{"formula": "F–Si–Si–H surface dimer under −1% strain", "xc": "VASP (PBE, half hole)", "left-atom Si 2p core level shift [eV]": 1.11, "ΔEB(Si 2p) of the right atom [eV]": 0.22}
{"formula": "AlSb doped to 10^18.9 cm⁻³ with zinc and grown at 525 °C in 10^−2.5 bar of hydrogen with the anion chemical potential a fraction 0.5 of the way from the anion-poor to the anion-rich limit", "xc": "Our DFT code (r2SCAN)", "remark": "an upper limit", "log₁₀(compensating charge density/cm⁻³)": 12}
{"formula": "TaAsS2", "sg": "R-3m", "xc": "r²SCAN", "heat of formation [eV per atom]": -0.88}
{"formula": "Co-Ir compound CoIr3", "sg": "Pm-3m", "xc": "r²SCAN", "atomic volume [Å³ per atom]": 13.5}
{"formula": "Si: the Si(001) surface with 1 Ga and 3 H added, structure 3bad0c", "xc": "Our DFT code (PBEsol)", "net change in energy since the start [eV]": -0.40}
{"formula": "Pd grown on Rh(100) at 440 K with a deposition rate of 0.1 ML/s", "xc": "PBE hop and exchange barriers with kinetic Monte Carlo", "fraction exchanged into the seed [%]": 0.0}
{"formula": "Gd2CI2", "sg": "P-3m1", "xc": "r2SCAN+rVV10", "heat of formation [eV per atom]": -1.13}
{"formula": "SiC: 4H-SiC with 2 N and 1 O added, and 1 C and 1 Si removed, in charge state −1, structure 5f28e2", "xc": "r²SCAN", "net change in energy since the start [eV]": -1.39}